Computed values

Au<sub>2</sub>Mg<sub>2</sub>Ba (space group I4/mmm, no. 139)
functional: PET-OMat-S (machine-learned potential)
formation energy: -0.63 eV per atom

RbKLiBi (space group P21/m)
functional: MACE-MPA-0 (machine-learned potential)
formation energy: -0.40 eV per atom

Hf<sub>3</sub>N (space group P6<sub>3</sub>22, no. 182)
functional: MS-B86bl
formation energy: -0.92 eV per atom

MgSr<sub>2</sub>TeO<sub>6</sub> (space group C2/m, no. 12)
functional: rSCAN
remark: doubtful: it includes the strain energy of another functional's geometry
formation energy: -2.62 eV per atom

MoPAs (space group Cmc2<sub>1</sub>, no. 36)
functional: PET-MAD-S 1.6 (machine-learned potential)
formation energy: -0.44 eV per atom

Ba2SrMgS4 (space group P2/m)
functional: HSE06
remark: doubtful: it includes the strain energy of another functional's geometry
formation energy: -1.99 eV per atom

SnAg<sub>3</sub>KSe<sub>4</sub> (space group P-43m, no. 215)
functional: GAM
formation energy: -0.31 eV per atom

RhSc<sub>5</sub> (space group C2/m, no. 12)
functional: PBEsol
formation energy: -0.31 eV per atom

Li<sub>2</sub>NaAsBr<sub>6</sub> (space group R-3, no. 148)
functional: HSE06
formation energy: -1.22 eV per atom

ordered Mg<sub>0.25</sub>Cd<sub>0.75</sub>Te (space group I-42m, no. 121)
functional: AM05
remark: doubtful: it includes the strain energy of another functional's geometry
formation energy: -0.51 eV per atom

AlTa<sub>6</sub>Si (space group Pm-3, no. 200)
functional: BEEF-vdW
formation energy: -0.17 eV per atom

ZrMg<sub>3</sub> (space group P4/mmm, no. 123)
functional: PET-OMat-S (machine-learned potential)
formation energy: 0.02 eV per atom

Ni2Co3 (space group R-3m)
functional: rev-vdW-DF2
remark: doubtful: it includes the strain energy of another functional's geometry
formation energy: 0.01 eV per atom

SnBaN<sub>2</sub> (space group I-42d, no. 122)
functional: r²SCAN
formation energy: -0.44 eV per atom

Ga<sub>2</sub>Ag<sub>3</sub> (space group P-3m1, no. 164)
functional: MS-B86bl
formation energy: 0.00 eV per atom

PtW (space group P-1, no. 2)
functional: r²SCAN-L
remark: doubtful: it includes the strain energy of another functional's geometry
formation energy: -0.11 eV per atom

MgSiO<sub>3</sub> (space group Ibam, no. 72)
functional: r²SCAN
formation energy: -3.00 eV per atom
lab value: MgSiO3 (enstatite, Pbca): formation enthalpy -1545.6 kJ/mol (298.15 K)

Ca2RhNi2 (space group Immm)
functional: HSE06
remark: doubtful: it includes the strain energy of another functional's geometry
formation energy: -0.21 eV per atom

Mo<sub>5</sub>Nb<sub>3</sub> (space group Fmmm, no. 69)
functional: PET-MAD-S 1.6 (machine-learned potential)
formation energy: -0.05 eV per atom

GaNiFe<sub>2</sub> (space group F-43m, no. 216)
functional: r²SCAN
formation energy: -0.18 eV per atom

Tl2SCl6 (space group Fm-3m)
functional: vdW-DF-C09
formation energy: -1.07 eV per atom

LiCu3O2 (space group P2)
functional: PBEsol+D3
remark: doubtful: it includes the strain energy of another functional's geometry
formation energy: -0.67 eV per atom

Ga<sub>2</sub>MgS<sub>3</sub>Se (space group P1, no. 1)
functional: r²SCAN+rVV10
formation energy: -1.08 eV per atom

SnAlAg<sub>2</sub>Ba (space group Imm2, no. 44)
functional: r²SCAN
formation energy: -0.33 eV per atom